Calculated properties

4H-SiC, nitrogen on the carbon site neighboring arsenic on the silicon site, charge-state-specific ground-state geometry / HSE06 hybrid DFT (remark: the pair may not be bound; not checked against measurements) / Fermi level above EV at which the stable charge state changes between +2 and +1, for a hydrostatic volume change of +1.5%: 1.716 eV / (+2/+1) charge transition level above the VBM at +2% biaxial strain in the (001) plane: 1.440 eV / thermodynamic transition level (+2/+1) relative to the valence band maximum, uniaxial stress along [100] giving -1% strain, energetically preferred orientation: 1.701 eV / thermodynamic transition level (+2/+1) relative to the valence band maximum, uniaxial stress along [100] giving +1% strain, energetically preferred orientation: 1.664 eV
diamond (110) (H-terminated apart from the reacting site), reaction H(g) + F* → HF(g) (abstraction by a radical) at a surface C atom, neighbouring C site occupied by H, cell area 1.07 nm² / RPBE//r²SCAN+rVV10 (remark: not checked against measurements) / E_ads of the unreacted molecule (negative = bound): 0.07 eV / overall reaction energy, from separated reactants to separated products: -1.55 eV / reaction energy ΔE, separated reactants → adsorbed products (before desorption): -1.48 eV / energy required to desorb the gaseous product: -0.07 eV
reaction HI* → H* + I* on Ir(111) precovered with 1.9 hfac per nm², 1.61 nm² cell, hfac: hexafluoroacetylacetonate / RPBE//rev-vdW-DF2 (remark: not checked against measurements) / ΔrE for separately adsorbed species: -1.36 eV
bare CoSi2(111), ending in a Si-Co-Si trilayer, ordered monolayer of the carboxylic acid C5H10O2 (R-COOH → RCOO* + ½ H2, R = butyl), 4.1 molecules per nm², 2 per cell / r²SCAN+rVV10 on rev-vdW-DF2 geometries (remark: this kind of calculation missed its lab check; such changes were mostly too negative) / Φ_coated − Φ_uncoated: -2.82 eV
α-cristobalite SiO₂ cut along the (101) plane and hydroxylated to 4.9 Q³ Si–OH groups per nm², etch step (*CH2)2(*O)SiF + HF(g) + H2O(g) → (*CH2)2SiF2 + *OH + H2O(g) (HF breaking the Si-O back bond, with H2O as the proton's relay; CH2 in place of two of the site's O neighbours), in-plane cell area of 1.63 nm² / HSE06-D3(BJ)//r²SCAN+rVV10 (remark: not checked against measurements; a better way to the gas may need less) / E_des of the gaseous product: 0.64 eV
the gas-phase dissociative electron attachment e⁻ + NbCl4(NHtBu) → NbCl3(NHtBu) + Cl⁻ / r²SCAN-D4//ωB97X-D3(BJ) (remark: not checked against measurements) / Eth (thermochemical, 0 K): -0.42 eV
monoclinic HfO₂, zirconium on the hafnium site neighboring silicon on the hafnium site, charge +1, spin 1/2, about C1 symmetry, nucleus: Hf with 7 O at 2.02 to 2.27 Å, 2.15 Å from the atom with the most spin / r²SCAN on HSE06 geometries / local spin population from Voronoi analysis: -0.003 electrons
bare θ-TaN(0001), ending in Ta, O atom (bonded to 3 Ta of the surface; one of 4 alike) of reacted RuO4 (split into Ru (on Ta) and 4 × O (on Ta)), coverage 1.12 per nm² / PBEsol ΔSCF on r²SCAN+rVV10 geometries (remark: its lab check passed, but had no case like this; the surface is metastable, as it has a lower form; other products may be lower) / EB(O 1s) (EF = 0, calibrated to one experimental line): 530.72 eV
Cr at the coincidence interface of Mo(110) with β-Si3N4(0001), one solute atom per 1.05 nm², matched at 15:2 surface cells, rotated by 19.5°, Si3N4 strained by 3.6% and 1.5% / r2SCAN meta-GGA (remark: not checked against measurements; an idealized interface, with no sites tried inside the Si3N4) / impurity segregation energy from substitutional solution in bulk molybdenum, energetically most favourable site (negative if bound): -0.72 eV
reaction Ni(tmeda)Cl* + Al(CH3)2Cl2* → Ni(tmeda)(CH3)Cl* + Al(CH3)Cl2* on Al-terminated NiAl(100), tmeda: tetramethylethylenediamine / harmonic transition-state theory on rev-vdW-DF2 (remark: this method missed its lab check on barriers) / log10 of the forward rate constant in s⁻¹ at 200 °C, per site at unit coverages: -5.8 / log10 of the forward rate constant in s⁻¹ at 300 °C, per site at unit coverages: -2.7 / log10 of the forward rate constant in s⁻¹ at 400 °C, per site at unit coverages: -0.6
Hf₀.₂₅Zr₀.₇₅O₂:Sc (Pca2₁, 6.25% cation-site substitution, 1.56% of O sites vacant for charge balance), zero stress, single Zr₂₃Hf₇Sc₂O₆₃ SQS, homogeneous polarization switching via Pbcm, O ions crossing the cation planes / r2SCAN meta-GGA (remark: not checked against measurements) / activation barrier for ferroelectric switching: 150.2 meV per formula unit / ΔE between final and initial polarization states, E_final − E_initial, with dopants kept on their original sites: 1.7 meV per formula unit / ½ΔP on switching, c-axis component: 67.6 μC cm⁻²
C at the Σ19 (116) symmetric tilt grain boundary about [11̄0] in bcc W, one solute per 0.62 nm² of boundary area / r2SCAN meta-GGA (remark: not checked against measurements; the host has moments that may be an artifact) / segregation energy of the interstitial solute to the free surface, referenced to an interstitial site in bulk W, most favourable site on either fracture surface (negative favours segregation): -3.61 eV